Computed values

When an O atom (bonded to 2 In, 1 Ga and 1 Zn; 3.59 Å from the defect) at an O vacancy holding one H (charge -1; as H on metal; the missing O was bonded to 2 In, 1 Ga and 1 Zn; nearest metals In at 1.8 Å, In at 1.9 Å, In at 2.7 Å, In at 3.3 Å and Ga at 3.6 Å) in a-In–Ga–Zn–O with cation ratio In:Ga:Zn = 5:1:3 is calculated with r²SCAN (remark: not checked against measurements; a learned potential made the glass; it may ionize in a larger cell; metals trap two of the electrons, and in HSE06 such forms are almost never as stable as charge +1; without the cell's charged background, about 0.2 eV higher per unit of positive charge; with the core hole its sign may differ), the initial-state O 1s core-level binding energy shift relative to the O average in the defect-free film is 0.35 eV and the O 1s BE shift (initial state only, same atom, defective minus pristine) is -0.06 eV.
When an O atom (bonded to 1 In and 3 Zn; 2.82 Å from the defect) at an O vacancy (charge 0; the missing O was bonded to 1 In and 3 Zn; nearest metals Zn at 1.7 Å, In at 1.9 Å, Zn at 1.9 Å, Zn at 2.2 Å and Zn at 3.0 Å) in a-InZnO (In:Zn = 1:3) is calculated with r²SCAN (remark: not checked against measurements; a learned potential made the glass; it may ionize in a larger cell; with the core hole its sign may differ), the initial-state O 1s core-level binding energy shift relative to the O average in the defect-free film is -0.53 eV and the O 1s BE shift (initial state only, same atom, defective minus pristine) is -0.29 eV.
We ran r²SCAN on an O atom (bonded to 1 In and 2 Zn; to 1 In and 3 Zn without the defect; 3.92 Å from the defect) at an O vacancy (charge +2; the missing O was bonded to 1 In and 2 Zn; nearest metals In at 2.1 Å, Zn at 2.3 Å, Zn at 3.0 Å, Ga at 3.3 Å and Zn at 3.4 Å) in a-In–Ga–Zn–O with cation ratio In:Ga:Zn = 1:3:6 (remark: not checked against measurements; a learned potential made the glass; without the cell's charged background, about 0.2 eV higher per unit of positive charge; with the core hole its sign may differ) and found that its initial-state O 1s core-level binding energy shift relative to the O average in the defect-free film is -0.63 eV and its O 1s BE shift (initial state only, same atom, defective minus pristine) is -0.25 eV.
We ran r²SCAN on an O atom (bonded to 2 In and 1 Zn; 2.28 Å from the defect) at interstitial H (charge +1; as a hydroxyl; nearest metals In at 2.6 Å, In at 2.7 Å, In at 2.7 Å, Zn at 2.7 Å and Zn at 3.6 Å) in low-density amorphous structure of InGaZnO₄ at 5.24 grams per cubic centimetre (remark: not checked against measurements; a learned potential made the glass; without the cell's charged background, about 0.2 eV higher per unit of positive charge; with the core hole its sign may differ) and found that its initial-state O 1s core-level binding energy shift relative to the O average in the defect-free film is -0.20 eV and its O 1s BE shift (initial state only, same atom, defective minus pristine) is 0.35 eV.
We ran r²SCAN on an O atom (bonded to 3 Ga; 3.92 Å from the defect) at interstitial H (charge +1; as a hydroxyl; nearest metals Ga at 2.4 Å, Ga at 2.5 Å, In at 2.6 Å, In at 2.9 Å and In at 3.1 Å) in a-InGaO (In:Ga = 1:2) (remark: not checked against measurements; a learned potential made the glass; without the cell's charged background, about 0.2 eV higher per unit of positive charge; with the core hole its sign may differ) and found that its initial-state O 1s core-level binding energy shift relative to the O average in the defect-free film is 0.03 eV and its O 1s BE shift (initial state only, same atom, defective minus pristine) is 0.08 eV.
When an O atom (bonded to 1 In, 1 Ga and 2 Zn; 3.50 Å from the defect) at an O vacancy holding one H (charge -1; as H on metal; the missing O was bonded to 1 Ga and 3 Zn; nearest metals Ga at 1.6 Å, Zn at 1.6 Å, Ga at 2.0 Å, Ga at 3.2 Å and Ga at 3.3 Å) in a-In–Ga–Zn–O with cation ratio In:Ga:Zn = 1:3:2 is calculated with r²SCAN (remark: not checked against measurements; a learned potential made the glass; it may ionize in a larger cell; metals trap two of the electrons, and in HSE06 such forms are almost never as stable as charge +1; without the cell's charged background, about 0.2 eV higher per unit of positive charge; with the core hole its sign may differ), the initial-state O 1s core-level binding energy shift relative to the O average in the defect-free film is -0.19 eV and the O 1s BE shift (initial state only, same atom, defective minus pristine) is -0.11 eV.
When an O atom (bonded to 4 In; 3.26 Å from the defect) at interstitial H (charge +1; as a hydroxyl; nearest metals In at 2.5 Å, In at 2.5 Å, In at 2.6 Å, In at 2.7 Å and In at 2.8 Å) in amorphous In2O3 is calculated with r²SCAN (remark: not checked against measurements; a learned potential made the glass; without the cell's charged background, about 0.2 eV higher per unit of positive charge; with the core hole its sign may differ), the initial-state O 1s core-level binding energy shift relative to the O average in the defect-free film is 0.27 eV and the O 1s BE shift (initial state only, same atom, defective minus pristine) is 0.19 eV.
When an O atom (bonded to 3 In; to 3 In and 1 Ga without the defect; 2.80 Å from the defect) at an O vacancy (charge 0; the missing O was bonded to 1 In and 2 Ga; nearest metals Ga at 1.4 Å, In at 1.9 Å, Ga at 2.0 Å, In at 3.5 Å and In at 3.6 Å) in a-In–Ga–Zn–O with cation ratio In:Ga:Zn = 4:1:1 is calculated with r²SCAN (remark: not checked against measurements; a learned potential made the glass; with the core hole its sign may differ), the initial-state O 1s core-level binding energy shift relative to the O average in the defect-free film is -0.54 eV and the O 1s BE shift (initial state only, same atom, defective minus pristine) is -0.29 eV.
When an O atom (bonded to 1 Ga and 3 Zn; 2.58 Å from the defect) at an O vacancy holding one H (charge -1; as H on metal; the missing O was bonded to 4 Zn; nearest metals Zn at 1.6 Å, Zn at 1.8 Å, Zn at 1.9 Å, Zn at 2.1 Å and Zn at 2.9 Å) in a-GaZnO (Ga:Zn = 1:2) is calculated with r²SCAN (remark: not checked against measurements; a learned potential made the glass; it may ionize in a larger cell; metals trap two of the electrons, and in HSE06 such forms are almost never as stable as charge +1; without the cell's charged background, about 0.2 eV higher per unit of positive charge; with the core hole its sign may differ), the initial-state O 1s core-level binding energy shift relative to the O average in the defect-free film is -0.20 eV and the O 1s BE shift (initial state only, same atom, defective minus pristine) is -0.21 eV.
When an O atom (bonded to 2 In and 1 Zn; to 3 In without the defect; 3.90 Å from the defect) at an O vacancy (charge +2; the missing O was bonded to 2 In and 1 Zn; nearest metals Zn at 2.0 Å, In at 2.3 Å, In at 2.6 Å, Ga at 3.2 Å and Zn at 3.3 Å) in a-In–Ga–Zn–O with cation ratio In:Ga:Zn = 3:1:2 is calculated with r²SCAN (remark: not checked against measurements; a learned potential made the glass; without the cell's charged background, about 0.2 eV higher per unit of positive charge; with the core hole its sign may differ), the initial-state O 1s core-level binding energy shift relative to the O average in the defect-free film is -0.59 eV and the O 1s BE shift (initial state only, same atom, defective minus pristine) is -0.11 eV.
When an O atom (bonded to 2 In and 1 Ga; to 3 In and 1 Ga without the defect; 2.34 Å from the defect) at an O vacancy (charge +2; the missing O was bonded to 2 In, 1 Ga and 1 Zn; nearest metals Ga at 2.1 Å, In at 2.4 Å, In at 2.5 Å, Zn at 2.7 Å and In at 3.0 Å) in a-In–Ga–Zn–O with cation ratio In:Ga:Zn = 4:2:3 is calculated with r²SCAN (remark: not checked against measurements; a learned potential made the glass; without the cell's charged background, about 0.2 eV higher per unit of positive charge; with the core hole its sign may differ), the initial-state O 1s core-level binding energy shift relative to the O average in the defect-free film is 1.06 eV and the O 1s BE shift (initial state only, same atom, defective minus pristine) is 0.75 eV.
When an O atom (bonded to 4 Ga; 3.86 Å from the defect) at interstitial H (charge +1; as a hydroxyl; nearest metals Ga at 2.3 Å, Ga at 2.3 Å, Ga at 2.8 Å, Ga at 2.8 Å and Ga at 3.2 Å) in amorphous form of Ga₂O₃ is calculated with r²SCAN (remark: not checked against measurements; a learned potential made the glass; without the cell's charged background, about 0.2 eV higher per unit of positive charge; with the core hole its sign may differ), the initial-state O 1s core-level binding energy shift relative to the O average in the defect-free film is 0.24 eV and the O 1s BE shift (initial state only, same atom, defective minus pristine) is 0.19 eV.
When the model's only O atom bonded to three In and one Ga in the amorphous InGa3Zn2O8 in a stack of amorphous InGa₃Zn₂O₈ with an amorphous HfO₂ overlayer is calculated with PBEsol on HSE06 geometries (remark: atoms' shifts narrowly missed their lab check; one small model of the interface), the initial-state ΔEB(O 1s) relative to the mean EB inside amorphous InGa₃Zn₂O₈ is -0.21 eV.
We ran PBEsol on HSE06 geometries on the model's only O atom bonded to one Al, one Ga and one Si in the amorphous SiO2 in a stack of SiO2 on the polar faces of Al0.25Ga0.75N (remark: atoms' shifts narrowly missed their lab check; one small model of the interface) and found that its initial-state ΔEB(O 1s) relative to the mean EB inside amorphous SiO₂ is 0.86 eV.
We ran r²SCAN on an O atom (bonded to 3 In; 3.97 Å from the defect) at interstitial H (charge -1; as a hydroxyl; nearest metals In at 2.4 Å, In at 2.7 Å, In at 2.7 Å, In at 2.7 Å and In at 2.8 Å) in amorphous In-Zn oxide (In:Zn = 5:1) (remark: not checked against measurements; a learned potential made the glass; it may ionize in a larger cell; metals trap two of the electrons, and in HSE06 such forms are almost never as stable as charge +1; without the cell's charged background, about 0.2 eV higher per unit of positive charge; with the core hole its sign may differ) and found that its initial-state O 1s core-level binding energy shift relative to the O average in the defect-free film is -0.10 eV and its O 1s BE shift (initial state only, same atom, defective minus pristine) is 0.24 eV.
We ran r²SCAN on an O atom (bonded to 4 Ga; to 3 Ga without the defect; 3.47 Å from the defect) at an O vacancy holding one H (charge -1; as H on metal; the missing O was bonded to 3 Ga; nearest metals Ga at 1.5 Å, Ga at 1.7 Å, Ga at 2.1 Å, Ga at 3.2 Å and Ga at 3.4 Å) in a-GaZnO (Ga:Zn = 5:1) (remark: not checked against measurements; a learned potential made the glass; metals trap two of the electrons, and in HSE06 such forms are almost never as stable as charge +1; without the cell's charged background, about 0.2 eV higher per unit of positive charge; with the core hole its sign may differ) and found that its initial-state O 1s core-level binding energy shift relative to the O average in the defect-free film is 0.00 eV and its O 1s BE shift (initial state only, same atom, defective minus pristine) is 0.21 eV.